{"compound": "the reaction RhCl(CO)2* → Rh(CO)2* + Cl* on Al/Rh-terminated RhAl(110) precovered with 5.9 Cl per nm²", "system": "1.01 nm² cell", "method": "rev-vdW-DF2", "remark": "the saddle has no imaginary mode on a rigid slab", "length of the breaking Rh-Cl bond in the transition state [Å]": 2.89, "q_Bader(ads) at the TS [e]": -1.37, "ΔZPE‡ (forward) [eV]": -0.01}
{"compound": "reaction RhCl3* → RhCl2* + Cl* on Si-terminated MnP-type RhSi(011) (axes b < a < c) precovered with 7.6 CH3 per nm²", "system": "1.58 nm² of surface per periodic cell", "method": "rev-vdW-DF2", "remark": "the layer rearranges into a higher form than its reference, and a lower one may exist; the search may have missed a lower arrangement of the layer", "length of the breaking Rh-Cl bond in the transition state [Å]": 2.93, "magnitude of the imaginary frequency at the transition state in the rigid-slab approximation [cm-1]": 51, "q_Bader(ads) at the TS [e]": -1.40, "ΔZPE‡ (forward) [eV]": -0.01}